Crystal, Symmetry, System, Theory, Remark, Substitution energy E_sub [eV]
Na2PbCdCl6, R3, "Ag substituting for Na (site 1 of 2), 1 in 8", PET-MAD-S 1.6 (machine-learned potential), -, 2.97
Cd₇MgSe₃Te₅, Cm, "substitutional As on the Se site (site 1 of 2), 1 in 6", r²SCAN+D3(BJ), -, 2.14
PtSn₃S₃Se₅, P3m1, "substitutional Zr on the Pt site, 1 in 4", DFT-PBEsol, doubtful: it includes the strain energy of another functional's geometry, -2.28
TaP, I4₁md, "substitutional Cl on the P site, 1 in 18", hybrid DFT (HSE06), doubtful: it includes the strain energy of another functional's geometry, 2.81
Sc3GeN2, P63/mmc, "O substituting for N, 1 in 12", DFT-PBEsol, doubtful, -2.23
HfSrO₃, R3̄c, "substitutional vanadium on the Hf site, 1 in 6", r²SCAN+D3(BJ), doubtful: it includes the strain energy of another functional's geometry, 3.59
In₆Zr₅Hf, Immm, "substitutional Nb on the Zr site (site 3 of 3), 1 in 15", DFT (r2SCAN), -, 0.79
Ni₉Ge₂As, P4/mmm, "substitutional In on the Ge site, 1 in 8", DFT (r2SCAN), -, 0.76
Nb₂Ba₂O₇, Cmc2₁, "substitutional Hf on the Nb site (6-fold site), 1 in 8", PET-OMat-S (machine-learned potential), -, -0.92
laitakarite (Bi₄Se₃), -, "substitutional Ag on the Bi site (3-fold site), 1 in 16", vdW-DF-cx, doubtful: it includes the strain energy of another functional's geometry, 1.31
Pd₂Si, P31m, "substitutional Ni on the Pd site (4-fold site), 1 in 18", r²SCAN+rVV10, -, 0.31
AlCuCa, P31m, "substitutional Zn on the Al site, 1 in 9", DFT (r2SCAN), -, 0.30
Pd₇MgAs₂Te₂, I4/mmm, "substitutional Ge on the As site, 1 in 4", DFT (r2SCAN), -, 0.33
InPd₅Se, P4/mmm, "substitutional Sc on the In site, 1 in 4", hybrid DFT (HSE06), -, -1.59
orthorhombic Ba₂SiO₄, Pnma, "substitutional Na on the Ba site (20-fold site), 1 in 8", DFT-PBEsol, -, 4.75
Mo₃WS₃Se₅, Pm, "substitutional P on the S site (site 1 of 3), 1 in 6", r²SCAN+D3(BJ), -, 1.80
rutile SnO2, P42/mnm, "Mo substituting for Sn, 1 in 8", hybrid DFT (HSE06), doubtful: it includes the strain energy of another functional's geometry, -0.31
Zn₈S₄Se₃Te, P3m1, "substitutional Sb on the S site (site 3 of 4), 1 in 12", DFT (r2SCAN), -, 3.06
Nb₅Ti, C2/m, "substitutional Hf on the Ti site, 1 in 4", PET-MAD-S 1.6 (machine-learned potential), -, 0.13
Y4CuZn2Ga, R-3m, "Mg substituting for Zn, 1 in 8", r²SCAN+SOC, -, 0.67
Pd₁₄NbSc, P4/mmm, "substitutional Pt on the Pd site (site 2 of 5), 1 in 28", DFT-PBEsol, -, 0.02
Ir₇Fe, I4/mmm, "substitutional Co on the Fe site, 1 in 4", DFT-PBEsol, -, 0.42
beta-Ga₂Se₃, -, "substitutional Cl on the Se site (site 2 of 3), 1 in 30", r²SCAN+D3(BJ)+SOC, doubtful: it includes the strain energy of another functional's geometry, 1.09
PdMoHf₂, P4/mmm, "substitutional W on the Mo site, 1 in 8", PET-OMat-S (machine-learned potential), -, 0.38